Formula & Case & Theory & Remark & Distance of closest approach r_0 at E = 300 eV [Å] & Distance of closest approach r_0 at E = 1000 eV [Å] & Distance of closest approach r_0 at E = 3000 eV [Å] \\
\hline
an isolated pair of neutral Co and Tl atoms & lowest electronic state found, head-on collision, by centre-of-mass energy & scalar-relativistic ωB97M-V & not checked against measurements & 0.892 & 0.661 & 0.4838 \\